MACE-MPA-0 (machine-learned potential) gives La2Co3 (space group Cmce) (-1% biaxial strain in the (001) plane) an energy relative to the unstrained structure of 0.777 meV atom⁻¹ and a half-trace of the in-plane stress tensor (compression negative) of -0.639 GPa.